DFT results

formula  symmetry  system  method  result
cesium tin chloride (Cs3Sn4Cl12)  Im-3m  Mössbauer hyperfine parameters of 119Sn  r²SCAN+rVV10  isomer shift at Sn nuclei (CaSnO3 or SnO2 standard) 3.77 mm/s; quadrupole splitting (QS) at the Sn site -0.14 mm/s; main component V_zz of the EFG tensor at Sn 1.65 ×10²¹ V/m²; asymmetry parameter of the electric field gradient at Sn 0.00
Ti3NbSn2 intermetallic  P-3m1  Mössbauer hyperfine parameters of 119Sn  r2SCAN meta-GGA  isomer shift at Sn nuclei (CaSnO3 or SnO2 standard) 1.58 mm/s; quadrupole splitting (QS) at the Sn site -0.31 mm/s; main component V_zz of the EFG tensor at Sn 3.79 ×10²¹ V/m²; asymmetry parameter of the electric field gradient at Sn 0.00
SnZrGe2O7  C2  Mössbauer hyperfine parameters of 119Sn  r2SCAN meta-GGA  isomer shift at Sn nuclei (CaSnO3 or SnO2 standard) 4.10 mm/s; quadrupole splitting (QS) at the Sn site -1.40 mm/s; main component V_zz of the EFG tensor at Sn 15.6 ×10²¹ V/m²; asymmetry parameter of the electric field gradient at Sn 0.72
HfRhSn intermetallic  F-43m  Mössbauer hyperfine parameters of 119Sn  r2SCAN meta-GGA  isomer shift at Sn nuclei (CaSnO3 or SnO2 standard) 1.53 mm/s; quadrupole splitting (QS) at the Sn site 0.00 mm/s
La3Ni3Sn intermetallic  P63/m  Mössbauer hyperfine parameters of 119Sn  r2SCAN meta-GGA  isomer shift at Sn nuclei (CaSnO3 or SnO2 standard) 2.02 mm/s; quadrupole splitting (QS) at the Sn site -1.38 mm/s; main component V_zz of the EFG tensor at Sn 16.7 ×10²¹ V/m²; asymmetry parameter of the electric field gradient at Sn 0.00
LaCu2Sn2 intermetallic  I4/mmm  Mössbauer hyperfine parameters of 119Sn  r2SCAN meta-GGA  isomer shift at Sn nuclei (CaSnO3 or SnO2 standard) 1.75 mm/s; quadrupole splitting (QS) at the Sn site -1.00 mm/s; main component V_zz of the EFG tensor at Sn 12.0 ×10²¹ V/m²; asymmetry parameter of the electric field gradient at Sn 0.00
RuPdZnSn  Pmmm  119Sn Mössbauer spectrum  r2SCAN meta-GGA  isomer shift at Sn nuclei (CaSnO3 or SnO2 standard) 1.34 mm/s; quadrupole splitting (QS) at the Sn site 1.11 mm/s; main component V_zz of the EFG tensor at Sn -12.6 ×10²¹ V/m²; asymmetry parameter of the electric field gradient at Sn 0.61
Mg2Co2Sn intermetallic  P4/mbm  Mössbauer hyperfine parameters of 119Sn  r2SCAN meta-GGA  isomer shift at Sn nuclei (CaSnO3 or SnO2 standard) 1.76 mm/s; quadrupole splitting (QS) at the Sn site -1.63 mm/s; main component V_zz of the EFG tensor at Sn 19.6 ×10²¹ V/m²; asymmetry parameter of the electric field gradient at Sn 0.00
TiTa6Sn intermetallic  Amm2  Mössbauer hyperfine parameters of 119Sn  r2SCAN meta-GGA  isomer shift at Sn nuclei (CaSnO3 or SnO2 standard) 1.43 mm/s; quadrupole splitting (QS) at the Sn site 0.07 mm/s; main component V_zz of the EFG tensor at Sn -0.76 ×10²¹ V/m²; asymmetry parameter of the electric field gradient at Sn 0.45
lanthanum tin silicide (La8Sn2Si)  C2/m  Mössbauer hyperfine parameters of 119Sn  r2SCAN meta-GGA  isomer shift at Sn nuclei (CaSnO3 or SnO2 standard) 1.83 mm/s; quadrupole splitting (QS) at the Sn site 0.52 mm/s; main component V_zz of the EFG tensor at Sn -5.79 ×10²¹ V/m²; asymmetry parameter of the electric field gradient at Sn 0.71
lanthanum silver tin telluride (LaAgSnTe3)  P21/m  Mössbauer hyperfine parameters of 119Sn  r²SCAN+rVV10  isomer shift at Sn nuclei (CaSnO3 or SnO2 standard) 3.70 mm/s; quadrupole splitting (QS) at the Sn site 0.50 mm/s; main component V_zz of the EFG tensor at Sn -5.90 ×10²¹ V/m²; asymmetry parameter of the electric field gradient at Sn 0.33
magnesium tin niobium oxide (Mg2SnNb2O8)  C2/c  Mössbauer hyperfine parameters of 119Sn  r2SCAN meta-GGA  isomer shift at Sn nuclei (CaSnO3 or SnO2 standard) 4.32 mm/s; quadrupole splitting (QS) at the Sn site 0.29 mm/s; main component V_zz of the EFG tensor at Sn -3.36 ×10²¹ V/m²; asymmetry parameter of the electric field gradient at Sn 0.50